{"formula": "C at the asymmetric 104° grain boundary (2 -3 5)/(-1 0 -1) in MnP-type NiSi", "case": "lowest arrangement found, 3.16 solute atoms per nm²", "xc": "r2SCAN", "remark": "not checked against measurements; the solute changed the boundary's structure; a lower structure may exist; may depend on the cell's size", "mean E_seg per solute atom (vs. most stable site in bulk NiSi, negative = bound) [eV]": -2.15}